Q: What does r2SCAN+rVV10 give for a neutral missing I atom (v_I) (site 2 of 5) in BrGe3I5 in P3m1, no. 156 (36-site supercell)?
A: The cell spin magnetic moment is 1 μ_B and the maximum atom-resolved spin moment is 0.210 μ_B.

Q: What does MACE-MPA-0 (machine-learned potential) give for a substitutional Bi impurity at the Pt site (Bi_Pt) in cadmium platinum fluoride CdPtF6 in R-3, no. 148 (sublattice concentration 1/4)?
A: The substitution energy is -3.65 eV.

Task: estimate the LDA result for a (110) surface slab of intermetallic AgCuAl2 (thickness t ≈ 8 Å).
Answer: density of states N(E) averaged over approximately EF ± 0.2 eV 0.372 states/eV per atom

Task: estimate the LDA result for a neutral missing Pb atom (v_Pb) (site 1 of 3) in lead cadmium telluride Pb5CdTe6 in P-1, no. 2 (24 atoms per supercell, pure elements as reference).
Answer: ΔEf 1.72 eV

Task: estimate the GGA-PBE result for a neutral N vacancy in VMoN2 in P-3m1 (36-atom cell).
Answer: mean radial shift ⟨Δr⟩ of the defect's first neighbours (negative if inward) 0.049 Å and maximum atomic displacement in the host lattice 0.089 Å

Task: estimate the GGA-PBEsol result for a (11-20)-oriented surface of calcium magnesium telluride CaMgTe2 in P3m1, no. 156 (11.8 Å slab).
Answer: calculated direct band gap 2.434 eV

Task: estimate the r²SCAN result for the thallium titanium fluoride Tl2TiF6 in P-3m1, no. 164.
Answer: calculated energy band gap 3.89 eV

Q: What does GGA-PBEsol give for the titanium molybdenum nitride TiMoN in Imma, no. 74?
A: The calculated energy band gap is 0.00 eV.

Task: estimate the GGA-PBE result for the (010) surface of CrSb2 in Pnnm (6.9 Å film) (remark: not the ground state).
Answer: surface formation energy 0.74 J m-2

Task: estimate the PET-MAD-S 1.6 (machine-learned potential) result for a neutral missing N atom (v_N) (site 4 of 4) in scandium indium nitride Sc6InN7 in C2/m, no. 12 (42 atoms per supercell, pure elements as reference).
Answer: ΔEf 4.50 eV

Q: What does GLLB-SC give for a (11-20)-oriented surface of zinc silicon nitride (ZnSiN2) in R-3m, no. 166 (8.5 Å slab)?
A: The calculated energy band gap is 2.57 eV.

Q: What does GGA-PBE give for a neutral vanadium antisite on the Ni site in vanadium nickel silicide VNiSi in F-43m, no. 216 (24-site supercell) (remark: doubtful)?
A: The density of states N(E) averaged over approximately EF ± 0.4 eV is 0.701 states/eV per atom and the electron spin polarization in an energy window around EF is 41.01 %.

Q: What does GGA-PBEsol give for Li4C2P3N in Amm2?
A: The volume is 20.2 Å³ per atom.

Task: estimate the GGA-PBEsol result for the hafnium vanadium oxide HfVO4 in I-4m2, no. 119 (remark: doubtful).
Answer: density of states N(E) averaged over approximately EF ± 0.4 eV 0.440 states/eV per atom and electron spin polarization in an energy window around EF 91.96 %

Task: estimate the MACE-MPA-0 (machine-learned potential) result for a substitutional Ag impurity at the Mg site (Ag_Mg) in potassium magnesium arsenide KMgAs in P63mc, no. 186 (sublattice concentration 1/8).
Answer: substitution energy 1.15 eV

Task: estimate the optB88-vdW result for a (11-20)-oriented surface of zirconium tungsten carbide ZrWC2 in P-6m2, no. 187 (9.1 Å slab) (remark: doubtful: it includes the strain energy of another functional's geometry).
Answer: surface formation energy 2.71 J m-2